r²SCAN+rVV10 predicts that a free-standing (101) film of 8 cation layers cut from polar orthorhombic (Pca21) Hf0.5Zr0.5O2 (polar axis c, Hf and Zr in alternate planes, with 1 × (O replaced by N on the positive face and O replaced by F on the negative face) per 37 Å² cell) (remark: not checked against measurements) has a bulk-normalized polar displacement at the slab center (component along the bulk polarization) of 99 %, a magnitude of the cation off-centring relative to the anions, parallel to the surface, at the centre of the film of 0.196 Å and an out-of-plane cation displacement relative to the anions at the slab centre (towards the positive face) of 0.208 Å. r²SCAN+rVV10 gives a slab model of the orthorhombic Pca21 ZrO2 (111) surface (free-standing, 5 cation layers) (polar direction [001], 1×2 periodicity, adsorbed F⁻ (positive face) and F substituting for lattice O (negative face), each at 1 per 92 Å² cell) (remark: not checked against measurements) a bulk-normalized polar displacement at the slab center (component along the bulk polarization) of 88 %, a magnitude of the cation off-centring relative to the anions, parallel to the surface, at the centre of the film of 0.225 Å and an out-of-plane cation displacement relative to the anions at the slab centre (towards the positive face) of 0.124 Å. r²SCAN+rVV10 predicts that a slab model of the orthorhombic Pca21 HfO2 (111) surface (free-standing, 3 cation layers) (bulk polarization along c, pristine surfaces) (remark: not checked against measurements) has a bulk-normalized polar displacement at the slab center (component along the bulk polarization) of 72 %, a magnitude of the cation off-centring relative to the anions, parallel to the surface, at the centre of the film of 0.211 Å and an out-of-plane cation displacement relative to the anions at the slab centre (towards the positive face) of 0.064 Å. r²SCAN+rVV10 gives a substrate-free film of 6 cation layers cut parallel to (0001) from a wurtzite-type AlN crystal (P63mc) ((2×2) cell, F⁻(ads) on the + face, H⁺(ads) on the − face, 4 of each per 33 Å²) (remark: not checked against measurements) a bulk-normalized polar displacement at the slab center (component along the bulk polarization) of 115 %, a magnitude of the cation off-centring relative to the anions, parallel to the surface, at the centre of the film of 0.000 Å and an out-of-plane cation displacement relative to the anions at the slab centre (towards the positive face) of 0.675 Å.